| formula | space group | system | theory | remark | result |
|---|---|---|---|---|---|
| RuSi | No. 221 | Cl incorporated on the Si sublattice | LAK + defect scattering theory | not checked against measurements; may not be converged with the cell's size | residual resistivity in the dilute limit 20.4 μΩ cm per at.% |
| free pair of neutral rubidium and yttrium atoms | - | lowest electronic state found, relative to the separated-atom limit | scalar-relativistic CCSD(T) | not checked against measurements | interaction energy (2.8 Å apart) 0.642 eV; interaction energy (3 Å apart) 0.344 eV; interaction energy (3.25 Å apart) 0.159 eV |
| amorphous In-Ga-Zn-O (In:Ga:Zn = 3:1:2) | - | In atom (bonded to 5 O at 2.00 to 2.33 Å), melt-quench model no. 7, without defects | r2SCAN with semicore states | such values missed their lab check, which had only other elements; a learned potential made the glass | quadrupole coupling C_Q of ¹¹⁵In -333 MHz |
| methylated silica glass (SiCOH) with equal numbers of methyl groups and Si atoms (simulation cell Si₂₂C₂₂O₃₃H₆₆) | - | reaction Si-O + HBr → Si-Br + H-O of one molecule with one Si-O bond, for one representative 1.63 Å Si–O bond, attacked Si coordinated by 3 O and 1 C, leaving O by 2 Si, Si–O–Si angle 133° | PBE0-D3(BJ) on r2SCAN+rVV10 geometries | the same calculation in r2SCAN+rVV10 missed its lab check on reaction energies; the glass is a bond-switching model | reaction energy (from the free gas and the empty glass, negative if favourable) 0.44 eV |
| otherwise hydrogen-terminated Ge(110) surface | - | band of the Ge-H stretch of GeH bonded to three Ge (2 modes per cell) at the reacting site before the step GeH3* → GeH* + H2(g) (at two bonded surface atoms (Ge-GeH3 and Ge-H)), in-plane cell area of 1.4 nm² | r2SCAN+rVV10 | not checked against measurements; this method's intensities are noisy on Si and Ge, and weak ones by twofold or more | infrared intensity (per cell, field normal to the surface) 27 km/mol |
| monoclinic HfO₂ | No. 14 | La incorporated on the Hf sublattice, charge 0, spin 1/2, about C1 symmetry, nucleus: La with 7 O at 2.24 to 2.44 Å, part of the defect, 2.36 Å from the atom with the most spin | r2SCAN on HSE06 geometries | the isotropic part lacks core polarization | isotropic ¹³⁹La hyperfine coupling a 144 MHz; axial ¹³⁹La hyperfine coupling b (A∥ = a + 2b) 45.0 MHz |
| the gas-phase dissociative ionization e⁻ + TiF2(OH) → TiF2⁺ + OH + 2 e⁻ | - | - | ωB97M-V//ωB97X-D3(BJ) | not checked against measurements | thermochemical threshold energy at 0 K 12.97 eV |
| tetragonal (P42/nmc) Hf0.5Zr0.5O2 with Gd on 12.5% of the cation sites, Ti on 6.25% of the cation sites and compensating vacancies on 3.12% of the O sites | - | stress-free, one quasi-random Hf13Zr13Gd4Ti2O62 cell | HSE06 on r2SCAN+rVV10 geometries | not checked against measurements; the polar phase is strongly distorted; the tetragonal cell is distorted, and is tetragonal only on average; 4f levels left out | highest filled level relative to the polar Pca21 phase's (aligned at the anions) -0.10 eV; lowest empty level relative to the polar Pca21 phase's (aligned at the anions) 0.38 eV |
| individual In adatom on monolayer graphene | - | - | rev-vdW-DF2 | the same calculation in r2SCAN+rVV10 missed its lab check on barriers | hopping diffusion barrier in the easiest direction 0.059 eV |
| free pair of neutral yttrium and antimony atoms | - | energetically most favorable electronic state identified | scalar-relativistic r2SCAN | - | energy of the next electron configuration found above the lowest (0.3 Å apart) 0.01 eV; energy of the next electron configuration found above the lowest (0.35 Å apart) 0.60 eV; energy of the next electron configuration found above the lowest (0.4 Å apart) 0.17 eV; energy of the next electron configuration found above the lowest (0.5 Å apart) 0.90 eV; energy of the next electron configuration found above the lowest (0.6 Å apart) 0.10 eV; energy of the next electron configuration found above the lowest (0.7 Å apart) 0.85 eV |
| amorphous In-Ga-Zn-O (In:Ga:Zn = 2:1:3) | - | O atom (bonded to 1 In and 3 Zn; 2.84 Å from the defect) at an O vacancy holding one H (charge -1; as H on metal; the missing O was bonded to 2 In and 1 Zn; nearest metals Zn at 1.8 Å, In at 2.1 Å, In at 2.3 Å, In at 3.3 Å and In at 3.4 Å) | r²SCAN | not checked against measurements; a learned potential made the glass; metals trap two of the electrons, and in HSE06 such forms are almost never as stable as charge +1; includes a lasting rearrangement of the glass; without the cell's charged background, about 0.2 eV higher per unit of positive charge; with the core hole its sign may differ | initial-state O 1s binding-energy shift (relative to its element's mean in the defect-free film) 0.73 eV; initial-state O 1s binding-energy shift (relative to the same atom without the defect) 0.15 eV |
| β-Si3N4(0001) with 6.0 NH2 and 6.0 NH per nm² | - | C atom (bonded to 3 H and C; one of 3 alike) of intact adsorbed AlEt3, coverage 0.67 per nm² | PBEsol ΔSCF on r2SCAN+rVV10 geometries | its lab check passed, but had no case like this | core-level C 1s binding energy (from the vacuum level of the adsorbate-free surface, calibrated to one measured line) 288.29 eV |
| a single Mo adatom on Ir(111) under 3% of biaxial tension | - | - | GGA-PBEsol | not checked against measurements | hopping diffusion barrier in the easiest direction 0.643 eV |
| gaseous MnO(OH) | - | name: hydroxooxomanganese | binary-encounter-Bethe (BEB) theory on Hartree-Fock orbitals with an ωB97M-V threshold | not checked against measurements; its ionization threshold is unsure; Hartree-Fock's electronic state may differ from DFT's; spin-contaminated | peak total electron-impact ionization cross section 6.22 Å²; electron energy at the peak of the ionization cross section 102 eV |
| bare (101)-oriented anatase TiO₂ substrate | - | ordered monolayer of the thiol C18H38S (R-SH → RS* + H*, R = octadecyl, H* on a surface anion), areal density 2.58 nm⁻², 1-molecule supercell | optB88-vdW on rev-vdW-DF2 geometries | this kind of calculation missed its lab check; such changes were mostly too negative; protons moved, so the layer isn't quite the equation's product | change in work function on coating (the step in the vacuum level, with no band bending) -1.31 eV |
| hydroxylated α-cristobalite SiO₂(101) (single silanols, 4.9 OH/nm²) | - | Cl atom (in Cl3HTa; bonded to Ta; Cl-Ta 2.35 Å; one of 2 alike) of the adsorbed product of the step O-TaCl4* + SiH4 → O-TaHCl3* + SiH3Cl (earlier: TaCl5 binds at O-H and loses Cl as HCl), surface coverage 0.61 nm⁻² | PBEsol ΔSCF on r2SCAN+rVV10 geometries | not checked against measurements; the product may have lower forms | core-level Cl 2p3/2 binding-energy shift (relative to Cl bonded to Ta in gaseous TaCl5, the mean over its unlike such atoms) -1.04 eV |
| interstitial O at the (10 -9 -1 7)/(5 -11 6 7) asymmetric grain boundary (22°) of hcp Ru | - | rank 100 among 136 sites, lowest MLIP energy first, solute density 0.84 nm⁻² | LAK + Landauer transport | the same calculation in r2SCAN missed its lab check on pure metals' clean boundaries | specific resistance added to the clean boundary's 0.043 fΩ m²; specific resistance 0.707 fΩ m²; mean electron reflection probability (incident from the (10 -9 -1 7) grain) 52.4 %; mean electron reflection probability (incident from the (5 -11 6 7) grain) 53.5 %; Landauer conductance per area 0.7491 ×10¹⁵ S/m² |
| CH₃Cl* on ScSi(010) (Sc/Si termination, cell with c < a < b) | - | - | rev-vdW-DF2 | the program warned about an electronic state | shortest bond from adsorbate Cl to surface Sc 2.68 Å; longest C-H bond length within the adsorbate 1.10 Å; C-Cl bond length within the adsorbate 1.82 Å |
| gaseous MgCl(OH) | - | - | PBE0-D3(BJ) | - | dipole moment 1.93 D; HOMO energy -8.35 eV; computed HOMO-LUMO gap 6.86 eV; zero-point energy 34.3 kJ/mol; standard entropy at 298 K 287 J/(mol K); harmonic wavenumber of the strongest infrared band 832 cm-1 |
| ZrO₂, tetragonal, S.G. P42/nmc, cation sites 3.12% La and 3.12% Nb | - | 0 GPa, Zr₃₀LaNbO₆₄ quasirandom supercell, single configuration | r2SCAN+rVV10 | not checked against measurements | Hill bulk modulus 188 GPa; Hill shear modulus 67 GPa |
| gas-phase reaction Be(NEtMe)2 → Be(NHMe)(NEtMe) + C2H4 | - | - | ωB97M(2)//PBE0-D3(BJ) | not checked against measurements | reaction enthalpy at 298 K 84.1 kJ/mol |
| first transition state in the aqueous cleavage of the Sn-O bond of Sn(OH)3-OSi(OH)3 (a cluster model of a silicate of Sn) by HF2⁻ | - | 3 further explicit waters, etchant at 1 mol/L, a path on which the metal first binds the new group; at this point: Sn-F forms | ωB97M-V/SMD//B3LYP-D4 | - | Sn-O Wiberg bond order (bond to the leaving group) 0.61; intrinsic atomic orbital charge on the central Sn 1.99 e; intrinsic atomic orbital charge on the leaving O -1.03 e; Sn-F Wiberg bond order (forming bond) 0.06 |
| amorphous In-Ga-Zn-O (In:Ga:Zn = 2:1:2) | - | Ga atom (with a share of the trapped electrons; neighbours O at 1.86, 1.91 and 1.91 Å; nearest metal Ga at 2.57 Å; 1.65 Å from the defect) at an O vacancy (charge 0; the missing O was bonded to 2 Ga and 1 Zn; nearest metals Ga at 1.4 Å, Ga at 1.7 Å, Zn at 2.0 Å, Zn at 3.0 Å and In at 3.2 Å) | r²SCAN | a learned potential made the glass | gain of s electrons in the atom's sphere (relative to the same atom without the defect) 0.06 |
| amorphous InGaZnO4 | - | O atom (bonded to 2 In and 1 Ga; 3.60 Å from the defect) at interstitial H (charge +1; as a hydroxyl; nearest metals Zn at 2.3 Å, Ga at 2.4 Å, Zn at 2.8 Å, In at 3.0 Å and Ga at 3.1 Å) | LAK on r2SCAN geometries | such values missed their lab check; a learned potential made the glass; the structure isn't a minimum in HSE06; includes a lasting rearrangement of the glass | quadrupole coupling C_Q of ¹⁷O 3.71 MHz |